Simulation summary

| compound | case | functional | remark | zinc 2p core-level binding energy minus its mean value in the film without defects [eV] |
|---|---|---|---|---|
| amorphous InGaZnO4 of low density (5.24 g/cm³) | Zn atom (neighbours O at 1.82, 1.94 and 1.97 Å; nearest metal Ga at 2.67 Å; 1.77 Å from the defect) at an O vacancy (charge +2; the missing O was bonded to 1 Ga and 3 Zn; nearest metals Zn at 1.8 Å, Ga at 2.0 Å, Zn at 2.8 Å, Zn at 2.8 Å and In at 3.5 Å) | r2SCAN ΔSCF | not checked against measurements; a learned potential made the glass; includes a lasting rearrangement of the glass; without the cell's charged background, about 0.2 eV higher per unit of positive charge | 0.64 |